HfNiPt2 (I4/mmm) by HSE06 hybrid DFT -> Debye temperature derived from elastic moduli 324.0 K
Hf2NTi2 (Cmmm) by r2SCAN meta-GGA -> Debye temperature derived from elastic moduli 298.8 K
CCr2In (R3m) by DFT (PBEsol) -> Debye temperature derived from elastic moduli 527.0 K
Ni8PSb2 (C2/m) by DFT (PBEsol) (remark: doubtful: it relaxed to a cell whose proportions differ from the given one's by over 8%) -> Debye temperature derived from elastic moduli 367.6 K
NbU2 (P6/mmm) by DFT (PBEsol) -> Debye temperature derived from elastic moduli 324.8 K
AgClH2O (Pmma) by DFT-LDA -> Debye temperature derived from elastic moduli 190.4 K
HgS3Se2Zn4 (Imm2) by r2SCAN meta-GGA -> Debye temperature derived from elastic moduli 266.2 K
V5InC2 (Immm) by DFT (PBEsol) -> Debye temperature derived from elastic moduli 568.1 K
Cs2HgK2Sb2 (R-3m) by r2SCAN meta-GGA -> Debye temperature derived from elastic moduli 90.35 K
CdSe2Zn (P4/mmm) by DFT (PBEsol) -> Debye temperature derived from elastic moduli 265.9 K
Au3NO3Se (R3c) by DFT (PBEsol) -> Debye temperature derived from elastic moduli 145.5 K
MgHgGe2P4 (I-4) by DFT (PBEsol) -> Debye temperature derived from elastic moduli 320.5 K